r2SCAN on HSE06 geometries run on m-ZrO2, Nb_Zr–V_O pair, charge -2, spin 1/2, on the O site with 4 Zr at a mean 2.21 Å, about C1 symmetry, nucleus: Zr with 6 O at 2.08 to 2.26 Å, 3.2 Å from the atom with the most spin (remark: hardly checked against measurements for such a metal; the isotropic part is numerically unsure by about 3 MHz; the isotropic part lacks core polarization; in a test radical the isotropic part was over 25% off the all-electron value) finished: isotropic component of the ⁹¹Zr hyperfine tensor = 18.6 MHz